DFT results

formula & symmetry & case & theory & calculated band gap [eV] \\
\hline
Ni0.125Zn0.875WO4 & P2/c & random alloy & HSE06 & 4.3 \\